Crystal  Space group  Method  Remark  Net magnetic moment [μB/atom]
Co₂Pt₃Al₅  Cmmm  DFT (PBE)  -  0.16
InMnF₃  R3m  HSEsol  -  1.00
CoIr2  P-3m1  DFT (PBE)  -  0.53
Ru3Co3Ni  R3m  DFT (PBEsol)  doubtful  0.64
ZnMn₂Se₄  Fd-3m  PW91  -  1.13
Co₂PtNi  Pmmm  vdW-DF-cx  -  1.14
CoPdB  Ima2  AM05  -  0.22
FePtPd  P3m1  r2SCAN meta-GGA  not the ground state  1.27